HSE06 (partly with r2SCAN force constants) + T-matrix and Boltzmann transport run on C (space group Fd-3m), point defect Se_C, with 1 × 10²⁰ cm⁻³ of charge-neutral defects (remark: the same calculation in r2SCAN missed its lab check; from a small supercell, whose images affect the defect strongly; rough, as an atom is too loosely held to be harmonic; rough, as it relaxed to another structure than r2SCAN's; that move may be an artifact of one k-point; rough, as its distortion may be an artifact of one k-point) finished: k_L (T = 200 K) = 243 W/(m K), k_L (T = 400 K) = 303 W/(m K), k_L (T = 600 K) = 317 W/(m K)
PBEsol (partly with r2SCAN force constants) + T-matrix and Boltzmann transport run on 4H-SiC (space group P63mc), interstitial Li, 4H polytype, charge +1, no free-carrier scattering, 1e20 defects/cm³, averaged over directions (remark: the same calculation in r2SCAN missed its lab check on dopants that give free carriers; the defect's scattering is probably a little low) finished: k_L (T = 200 K) = 684 W/(m K), k_L (T = 400 K) = 228 W/(m K), k_L (T = 600 K) = 138 W/(m K)